DFT results

DFT-PBEsol predicts that Fe2NiP (I-4) has a net magnetic moment μ of 0.88 μB per atom.
DFT-r2SCAN gives the (0001) surface of Fe3Pt (P63/mmc) (6.4 Å film) a net magnetic moment μ of 2.35 μB per atom.
DFT-PBEsol predicts that Pd3V (Pm-3m) has a net magnetic moment μ of 0.31 μB per atom.
DFT-PBEsol gives a (11-20)-oriented surface of CuGaU (P6_3/mmc) (4.6 Å thick film) a net magnetic moment μ of 0.98 μB per atom.
TM gives Fe2Ge2Y (I4/mmm) a net magnetic moment μ of 0.32 μB per atom.
HSE12s predicts that a (110) thin film of AsSn3Te2 (thickness t ≈ 12 Å (ordered-cell indices), Ti substitution at the outermost Sn sites) has a net magnetic moment μ of 0.23 μB per atom.
DFT (LDA) predicts that a (001) thin film of AgMnSnTe3 (thickness t ≈ 9 Å (ordered-cell indices), S substitution at the outermost Te sites) has a net magnetic moment μ of 0.67 μB per atom.
PBEsol+SOC predicts that a (001)-oriented surface of α-Gd2S3 (7.5 Å thick film) has a net magnetic moment μ of 2.78 μB per atom.
DFT-r2SCAN gives a (100)-oriented surface of BMn2 (I4/mcm) (5.0 Å thick film) a net magnetic moment μ of 1.71 μB per atom.
DFT-r2SCAN predicts that a (110)-oriented surface of inverse Heusler AlCoFe2 (8.0 Å thick film) has a net magnetic moment μ of 1.68 μB per atom.
DFT-HSE06 predicts that a sheet of CrSCl (P3m1) (3 layers) has a net magnetic moment μ of 1.00 μB per atom.
DFT-HSE06 predicts that a (11-20)-oriented surface of AlC2Cr4In (P-6m2) (5.7 Å thick film) has a net magnetic moment μ of 1.15 μB per atom.
DFT-r2SCAN predicts that KReCl5F (I4mm) has a net magnetic moment μ of 0.25 μB per atom.
DFT-r2SCAN gives CrFeMo2Ta2 (C2/m) a net magnetic moment μ of 0.61 μB per atom.
BEEF-vdW gives a two-dimensional crystal of CuC4N2H4Cl2 (C2/m) (3L) a net magnetic moment μ of 0.08 μB per atom.
SOGGA predicts that a (110)-oriented surface of GeNiRh2 (Fm-3m) (4.2 Å thick film) has a net magnetic moment μ of 0.41 μB per atom.
OFR2 predicts that Mn3Ni (I4/mmm) (remark: doubtful) has a net magnetic moment μ of 0.49 μB per atom.
DFT-r2SCAN gives a (110)-oriented surface of Co4Ni3 (Immm) (8.0 Å thick film) a net magnetic moment μ of 1.38 μB per atom.
HSE06+D3(BJ) gives NbS8V3 (Imm2) a net magnetic moment μ of 0.33 μB per atom.
OFR2 predicts that Cl3Ti (C2/c) has a net magnetic moment μ of 0.25 μB per atom.
LDA+U gives BaCoLa2O12SrTe2 (R3) a net magnetic moment μ of 0.16 μB per atom.
DFT-PBEsol gives a (100)-oriented surface of Ge2NpPd2 (I4/mmm) (6.2 Å thick film) a net magnetic moment μ of 0.87 μB per atom.
DFT (LDA) gives a (110)-oriented surface of AlCo2NiPt2 (P4mm) (5.7 Å thick film) a net magnetic moment μ of 0.64 μB per atom.
HISS gives a (100)-oriented surface of AuBr6Cs2Mn (I4/mmm) (7.7 Å thick film) a net magnetic moment μ of 0.40 μB per atom.
DFT-r2SCAN gives Li3Cu2O4 (C2/m) a net magnetic moment μ of 0.11 μB per atom.
DFT (LDA) predicts that the (100) surface of MnPt2Cu6 (C2/m) (21.0 Å film) (remark: not the ground state) has a net magnetic moment μ of 0.43 μB per atom.
DFT-HSE06 predicts that a (001)-oriented surface of pyroxene CoGe2O6Sr (5.3 Å thick film) has a net magnetic moment μ of 0.30 μB per atom.
PBEsol+SOC predicts that O6RuSr2Ti (Fm-3m) has a net magnetic moment μ of 0.19 μB per atom.
DFT-PBEsol predicts that the (100) surface of EuTiO3Cl (C2/m) (9.3 Å film) has a net magnetic moment μ of 1.00 μB per atom.
AM05 gives a (010)-oriented surface of Cs2K2O4Os (C2/m) (6.4 Å thick film) a net magnetic moment μ of 0.22 μB per atom.
DFT-r2SCAN predicts that Pu4SSe3 (Pm-3m) has a net magnetic moment μ of 2.88 μB per atom.
DFT-PBEsol gives La3CeCu2O8 (Amm2) a net magnetic moment μ of 0.01 μB per atom.